CoAuSn8 (space group C222, No. 21) / PBEsol / lattice constant a 6.404 Å / lattice constant b 11.35 Å / lattice constant c 6.356 Å / density 8.664 g/cm³ / mean distance to the nearest neighbour 2.684 Å
In2Ga2NAs3 (space group R3m) / PBE / energy of formation -0.09 eV/atom
Ru3Fe2AlO9 (space group Cmmm) / PBEsol (remark: not the ground state; doubtful) / net moment 0.61 μB/atom
Ga7As6Sb (space group I-4m2, No. 119) / PET-OMat-S (machine-learned potential) / shear modulus (Hill average) 35.87 GPa / Young's modulus (Hill average) 88.84 GPa / elastic constant C11 110.3 GPa / elastic constant C12 19.91 GPa / elastic constant C13 39.75 GPa / elastic constant C33 89.52 GPa